Calculated properties

| crystal | space group | method | formation energy [eV per atom] |
|---|---|---|---|
| InCr₂W₂O₃F₉ | R32 | r²SCAN+U | -2.5 |